Crystal	Space group	Case	Theory	Remark	Result
TiS2	P-3m1	-	DFT (PBE)	-	DOS within ~0.2 eV of EF 0.175 states/eV per atom; average electron speed at the Fermi level 3.318 10⁵ m/s
Si4CGe3	Amm2	+1.6% [010] uniaxial strain	r2SCAN meta-GGA	doubtful	DOS within ~0.2 eV of EF 0.102 states/eV per atom